C on Si's site next to O on N's site in β-Si3N4 (P63/m) (charge 0, spin 1/2, on the N site with 3 Si at a mean 1.73 Å, about Cs symmetry, nucleus: N with 1 C at 1.46 Å and 2 Si at 1.76 to 1.78 Å, 1.46 Å from the atom with the most spin, mean of 2 alike) was studied in PBEsol on HSE06 geometries (remark: the sign means little, as η is near 1), where its ¹⁴N quadrupole coupling constant e²qQ/h equals -3.26 MHz.
Within hybrid DFT (HSE06), As on the N site in GaN (charge +1, spin 1/2, about C1 symmetry, nucleus: N with 4 Ga at 1.93 to 1.97 Å, 3.2 Å from the atom with the most spin) (remark: the sign means little, as η is near 1) is found to have a ¹⁴N quadrupole coupling constant e²qQ/h of -0.38 MHz and a η_EFG of 0.99.
Within r2SCAN on HSE06 geometries, a vacancy of Al next to a vacancy of N in wurtzite AlN (P63mc) (charge -1, spin 1/2, about Cs symmetry, nucleus: N with 4 Al at 1.85 to 1.91 Å, 1.85 Å from the atom with the most spin, mean of 2 alike, the higher in isotropic coupling's size of 2 such) is found to have a ¹⁴N quadrupole coupling constant e²qQ/h of 0.34 MHz and a local spin population from Voronoi analysis of 0.036 electrons.